Formula	Symmetry	System	Method	Remark	Result
InP	-	Mo in an interstitial position	r2SCAN+rVV10 with HSE06 band edges	a lower state may be missing; such peaks were too low in GaN	emission peak if radiative (electron capture at charge +2) 0.64 eV
2H-WS₂	-	S-site Ge	r2SCAN+rVV10 with HSE06 band edges	such peaks were too low in GaN	emission peak if radiative (hole capture at charge -2) 0.93 eV
HfZrO₄	Cmmm	Hf-site Y	r2SCAN with HSE06 band edges + a polaron self-interaction correction	such peaks were too low in GaN; this method missed its lab check on levels	emission peak if radiative (electron capture at charge 0) 3.44 eV
alpha-quartz SiO₂	P3₂21	Si-site Y	r2SCAN with HSE06 band edges + a polaron self-interaction correction	a charge may not be stable; such peaks were too low in GaN; this method missed its lab check on levels	emission peak if radiative (electron capture at charge 0) 2.58 eV
α-Si3N4	P31c	Fe on Si's site, on the 6c site with 4 N neighbours at a mean 1.74 Å	r2SCAN with HSE06 band edges	such peaks were too low in GaN; this method missed its lab check on levels	emission peak if radiative (hole capture at charge -2) 3.74 eV
ferroelectric LiNbO₃	R3c	Mg in an interstitial position	r2SCAN with HSE06 band edges + a polaron self-interaction correction	a lower state may be missing; the guest may have taken a host atom's site; such peaks were too low in GaN	emission peak if radiative (hole capture at charge +1) 3.81 eV
greenockite (CdS)	-	Cd-site Cu	r2SCAN+rVV10 with HSE06 band edges + a polaron self-interaction correction	such peaks were too low in GaN; this method missed its lab check on levels	emission peak if radiative (electron capture at charge 0) 0.61 eV
m-HfO₂	-	Fe in an interstitial position	r2SCAN with HSE06 band edges	a lower state may be missing; such peaks were too low in GaN	emission peak if radiative (hole capture at charge +1) 2.15 eV
zincblende BAs	-	As-site O	r2SCAN with HSE06 band edges	such peaks were too low in GaN; this method missed its lab check on levels	emission peak if radiative (hole capture at charge -1) 0.98 eV
orthorhombic Ta₃N₅	-	C in an interstitial position	r2SCAN with HSE06 band edges	a lower state may be missing; such peaks were too low in GaN	emission peak if radiative (hole capture at charge -2) 1.08 eV
zircon-type HfSiO₄	-	Hf-site Mo	r2SCAN with HSE06 band edges	such peaks were too low in GaN	emission peak if radiative (electron capture at charge +1) 2.70 eV
Si	-	vanadium in an interstitial position	r2SCAN with HSE06 band edges	a lower state may be missing; such peaks were too low in GaN	emission peak if radiative (electron capture at charge +2) 0.68 eV
alpha-Ga2O3	R-3c	W on Ga's site	r2SCAN with HSE06 band edges	such peaks were too low in GaN	emission peak if radiative (hole capture at charge +2) 1.78 eV
h-BN	-	N-site S	r2SCAN+rVV10 with HSE06 band edges	such peaks were too low in GaN; this method missed its lab check on levels	emission peak if radiative (hole capture at charge 0) 3.29 eV
B3 AlP	-	Al-site Cr	r2SCAN with HSE06 band edges	such peaks were too low in GaN; this method missed its lab check on levels	emission peak if radiative (electron capture at charge +1) 1.16 eV
t-ZrO₂	-	Pt in an interstitial position	r2SCAN with HSE06 band edges	a lower state may be missing; an unsure finite-size correction; such peaks were too low in GaN	emission peak if radiative (electron capture at charge +4) 1.31 eV
ZnSe	-	Zn-site Zr	r2SCAN with HSE06 band edges	such peaks were too low in GaN	emission peak if radiative (hole capture at charge +1) 1.04 eV
anatase (TiO₂)	-	Ti-site Ir	r2SCAN with HSE06 band edges	such peaks were too low in GaN	emission peak if radiative (electron capture at charge +2) 1.29 eV
cubic La₂O₃	-	La-site Ge, on the 8a site with 6 O neighbours at a mean 2.45 Å	r2SCAN with HSE06 band edges	such peaks were too low in GaN; this method missed its lab check on levels	emission peak if radiative (electron capture at charge 0) 1.29 eV
4H-SiC	-	C-site Cd, on the 2b site with 4 Si neighbours at a mean 1.88 Å	r2SCAN with HSE06 band edges	such peaks were too low in GaN	emission peak if radiative (electron capture at charge +2) 1.37 eV
wurtzite ZnO	P63mc	interstitial Pt	r2SCAN with HSE06 band edges	a lower state may be missing; an unsure finite-size correction; such peaks were too low in GaN	emission peak if radiative (electron capture at charge +4) 0.67 eV
2H-WSe₂	-	W-site Pd	r2SCAN+rVV10 with HSE06 band edges	such peaks were too low in GaN	emission peak if radiative (hole capture at charge -1) 0.71 eV
rhombohedral YOF	R3̄m	Y-site As	r2SCAN with HSE06 band edges	such peaks were too low in GaN	emission peak if radiative (electron capture at charge +2) 1.64 eV
C	Fd-3m	interstitial Co	r2SCAN with HSE06 band edges	a lower state may be missing; such peaks were too low in GaN	emission peak if radiative (hole capture at charge -1) 2.76 eV
MgAl₂O₄ spinel	-	Al-site In	r2SCAN with HSE06 band edges	may be too deep; such peaks were too low in GaN	emission peak if radiative (hole capture at charge -2) 4.92 eV
YAl3N4	Cm	Cu on Al's site, an ordered alloy, on the 2a site with 4 N neighbours at a mean 1.96 Å	r2SCAN with HSE06 band edges	such peaks were too low in GaN; this method missed its lab check on levels	emission peak if radiative (hole capture at charge -2) 1.56 eV
Si₂ON₂	Cmc2₁	Mn in an interstitial position	r2SCAN with HSE06 band edges	a lower state may be missing; an unsure finite-size correction; such peaks were too low in GaN	emission peak if radiative (hole capture at charge +1) 2.60 eV
ZnInGaO₄	R3m	In-site Ag	r2SCAN with HSE06 band edges	such peaks were too low in GaN	emission peak if radiative (electron capture at charge +1) 1.13 eV
2H-MoSe₂	-	C in an interstitial position	r2SCAN+rVV10 with HSE06 band edges	a lower state may be missing; such peaks were too low in GaN	emission peak if radiative (hole capture at charge -1) 0.37 eV
molybdenite (MoS₂)	P6₃/mmc	Mo-site Sb	r2SCAN+rVV10 with HSE06 band edges	such peaks were too low in GaN; this method missed its lab check on levels	emission peak if radiative (electron capture at charge 0) 1.10 eV
α-Al₂O₃	R3̄c	Al-site Mo	r2SCAN with HSE06 band edges	such peaks were too low in GaN	emission peak if radiative (electron capture at charge +1) 3.45 eV
wurtzite CdSe	P63mc	Fe on Cd's site	r2SCAN+rVV10 with HSE06 band edges	such peaks were too low in GaN; this method missed its lab check on levels	emission peak if radiative (hole capture at charge 0) 0.63 eV